{"formula": "MgZnGe2As3P", "sg": "P1", "case": "light: sun, lifetime: 1, gap: HSE06, bands: semilocal", "xc": "AMSET (on r2SCAN's bands)", "mobility of electrons in the cell [cm²/(V s)]": 1316.0, "mobility of holes in the cell [cm²/(V s)]": 392.4}
{"formula": "LiGa2AsSe2", "sg": "No. 119", "case": "light: 520, lifetime: 1, gap: G0W0, bands: semilocal", "xc": "AMSET (on r2SCAN's bands)", "mobility of electrons in the cell [cm²/(V s)]": 461.3, "mobility of holes in the cell [cm²/(V s)]": 52.9}
{"formula": "MgHgZn2Te4", "sg": "No. 121", "case": "light: sun, lifetime: 1, gap: HSE06, bands: semilocal", "xc": "AMSET (on r2SCAN's bands)", "mobility of electrons in the cell [cm²/(V s)]": 360.9, "mobility of holes in the cell [cm²/(V s)]": 42.3}
{"formula": "Ca2MgCdAs2I2", "sg": "No. 156", "case": "light: 450, lifetime: 1, gap: HSE06, bands: semilocal", "xc": "AMSET (on r2SCAN's bands)", "mobility of electrons in the cell [cm²/(V s)]": 143.8, "mobility of holes in the cell [cm²/(V s)]": 42.6}
{"formula": "Ga4AlAs5", "sg": "No. 82", "case": "light: sun, lifetime: 1, gap: HSE06, bands: semilocal", "xc": "AMSET (on r2SCAN's bands)", "mobility of electrons in the cell [cm²/(V s)]": 4366.4, "mobility of holes in the cell [cm²/(V s)]": 289.6}
{"formula": "CdAlSiAs3", "sg": "No. 20", "case": "light: lamp, lifetime: 1, gap: HSE06, bands: semilocal", "xc": "AMSET (on r2SCAN's bands)", "mobility of electrons in the cell [cm²/(V s)]": 1893.5, "mobility of holes in the cell [cm²/(V s)]": 196.8}
{"formula": "TeS2", "sg": "C2", "case": "light: 520, lifetime: 1, gap: HSE06, bands: semilocal", "xc": "AMSET (on r2SCAN's bands)", "mobility of electrons in the cell [cm²/(V s)]": 22.3, "mobility of holes in the cell [cm²/(V s)]": 46.4}
{"formula": "Zn2Ga2Al2As4SeS", "sg": "No. 156", "case": "light: 638, lifetime: 1, gap: HSE06, bands: semilocal", "xc": "AMSET (on r2SCAN's bands)", "mobility of electrons in the cell [cm²/(V s)]": 1090.6, "mobility of holes in the cell [cm²/(V s)]": 134.3}
{"formula": "ZnInPTe", "sg": "No. 31", "case": "light: sun, lifetime: 1, gap: HSE06, bands: semilocal", "xc": "AMSET (on r2SCAN's bands)", "mobility of electrons in the cell [cm²/(V s)]": 1134.8, "mobility of holes in the cell [cm²/(V s)]": 129.3}